Calculations on the (10-11) surface of rhombohedral Fe-Co-Ni compound FeCo<sub>2</sub>Ni<sub>2</sub> (R-3m) (8.5 Å thin film) with DFT-PBEsol yield a WF of 4.73 eV.
Calculations on the (110) surface of tetragonal Ru-Rh-Pt-Al compound RuRhPt<sub>2</sub>Al<sub>4</sub> (P4mm) (10.9 Å thin film) with mBEEF yield a WF of 4.99 eV.
With AM05, we obtain for the (100) surface of orthorhombic Ca-Pt-Au compound Ca<sub>3</sub>Pt<sub>2</sub>Au (Cmmm) (4.9 Å thin film) (remark: doubtful) a WF of 2.22 eV.
With HISS, we obtain for the (001) surface of Ca2Ni (Cmcm) (6.0 Å film) a WF of 2.43 eV.
Calculations on the (11-20) surface of trigonal Ni-Au-In compound NiAuIn<sub>2</sub> (P-3m1) (4.2 Å thin film) with hybrid DFT (HSE06) yield a WF of 4.19 eV.
With BEEF-vdW, we obtain for the (010) surface of orthorhombic Ta-Au compound Ta<sub>4</sub>Au (Fmmm) (9.0 Å thin film) a WF of 4.90 eV.
With DFT-PBEsol, we obtain for the (11-20) surface of rhombohedral Y<sub>2</sub>BiTe (yttrium bismuth telluride) (R-3m) (10.9 Å thin film) a WF of 3.33 eV.
Calculations on the (110) surface of tetragonal Ni-Cu-Al compound NiCuAl (I4mm) (4.1 Å thin film) with DFT-PBEsol yield a WF of 4.69 eV.